DFT results

We ran DFT-PBEsol on trigonal Ga5InP5Sb (No. 156) (+2.4% biaxial strain in the (0001) plane, other dimensions held) and found that its computed energy band gap is 0.0 eV.

We ran rMGGAC on MgY3N (Pm-3m) (+1.5% biaxial strain in the (001) plane) and found that its computed energy band gap is 0.0 eV.

We ran DFT (r2SCAN) on monoclinic AgB2CuS2Se2 (No. 5) and found that its unit-cell edge length a is 7.574 Å, its unit-cell edge length b is 9.157 Å, its lattice parameter c is 5.225 Å, its theoretical density is 5.211 g/cm³, its nearest-neighbor distance averaged over all atoms is 2.100 Å and its angle between the a and c axes of the conventional cell is 133.1 degrees.

When ZrAuCuSn (Pmmm) is calculated with DFT-PBEsol, the cell volume per atom is 18 Å³/atom.

When orthorhombic Al2MoW (No. 47) is calculated with hybrid DFT (HSE06) (remark: doubtful: it includes the strain energy of another functional's geometry), the formation energy is 0.0 eV/atom.

When Pb5STe4 (R3m) is calculated with vdW-DF-cx, the formation energy is -0.2 eV/atom.

When WIn2PO8 (Cmmm) is calculated with DFT-PBEsol, the elastic Debye temperature θ_D is 527.6 K.

We ran DFT-PBEsol on rhombohedral AlGa2N5Sc2 (No. 166) and found that its bulk modulus B is 225 GPa.

We ran rVV10 on trigonal Pt2S2Se4Ti (No. 156) (at 2 GPa) and found that its computed energy band gap is 0.0 eV.

We ran DFT (r2SCAN) on rhombohedral Ga2In3P7Tl2 (No. 160) and found that its formation energy is -0.2 eV/atom.

When Mg3MoP4 (Pmn21) (+0.5% uniaxial strain along [100]) is calculated with TM, the cell volume per atom is 23 Å³/atom.

We ran PET-MAD-S 1.6 (machine-learned potential) on monoclinic F2LaTe2Y (No. 10) (remark: doubtful: the cell and its end members may not have kept one structure) and found that its mixing energy relative to LaTeF and YTeF in the R-3m structure is 12.60 meV per atom.

We ran PBEsol+D3 on rhombohedral CdIn2O6Sn (No. 148) and found that its computed lowest direct band-gap energy E_dir is 0.760 eV.

We ran SCAN+rVV10 on rhombohedral Ca2ISb (No. 166) (on the lattice of Pb2SbI) and found that its computed energy band gap is 1.4 eV.

When rhombohedral Al3BP4 (No. 160) (on the lattice of Al3BAs4) is calculated with hybrid DFT (HSE06), the computed lowest direct band-gap energy E_dir is 1.595 eV.

When orthorhombic Br2ClCs4F4I (No. 38) is calculated with hybrid DFT (HSE06) (remark: doubtful: it includes the strain energy of another functional's geometry), the formation energy is -1.9 eV/atom.